formula & symmetry & functional & inverse screening radius [Å⁻¹] \\
\hline
barium tritelluride (BaTe$_3$) & P$\bar{4}$2$_1$m, No. 113 & a fit to the RPA's screening (on r2SCAN's bands) & 1.17 \\